Simulation summary

Al₀.₂₅Ga₀.₇₅N with Si₃N₄ films on its polar faces, Al atom (bonded to 3 N at 1.87 to 1.88 Å and 1 Se at 2.38 Å; bonded to the added Se; 1.0 Å into the Al0.25Ga0.75N from the interface at the metal face (0001) of Al0.25Ga0.75N) at an N dangling bond (backed by two Si and one Al) with Se in place of the N (charge +1; spin moment 1 μB; 1.4 Å into the amorphous Si3N4 from the interface at the metal face (0001) of Al0.25Ga0.75N) in a stack
functional: r2SCAN ΔSCF on HSE06 geometries
remark: atoms' shifts narrowly missed their lab check; one small model of the interface; the mean of any spin-split line; its carriers may lie in a trap of the stack's own; the frozen core made Al's shifts 12% off in test molecules
core-level Al 2p binding-energy shift (relative to the mean line inside the Al0.25Ga0.75N without the defect): 0.37 eV

rutile SnO2 (space group P42/mnm), Ga on Sn's site next to Ta on Sn's site, in its lowest form at each charge
functional: HSEsol
remark: not checked against measurements
transition level above valence band (+1/0): 0.25 eV
pressure coefficient of the transition level's height above the valence band (+1/0): -7 meV/GPa
pressure coefficient of the transition level's depth below the conduction band (+1/0): 60 meV/GPa

non-crystalline Ga-Zn oxide of metal composition Ga:Zn = 1:5, O atom (bonded to 4 Zn; 3.51 Å from the defect) at interstitial H (charge -1; as a hydroxyl; nearest metals Zn at 2.5 Å, Zn at 2.5 Å, Zn at 3.3 Å, Zn at 3.4 Å and Zn at 3.6 Å)
functional: HSE06 on r2SCAN geometries
remark: such values missed their lab check; a learned potential made the glass; it may ionize in a larger cell; metals trap two of the electrons, and in HSE06 such forms are almost never as stable as charge +1
quadrupole coupling C_Q of ¹⁷O: 1.96 MHz

amorphous In-Ga oxide (In:Ga = 2:1), O atom (bonded to 4 In; 3.12 Å from the defect) at interstitial H (charge +1; as a hydroxyl; nearest metals In at 2.6 Å, In at 2.6 Å, In at 2.8 Å, Ga at 2.8 Å and Ga at 3.0 Å)
functional: r2SCAN
remark: such values missed their lab check; a learned potential made the glass
quadrupole coupling C_Q of ¹⁷O: -2.11 MHz
field-gradient asymmetry η: 0.79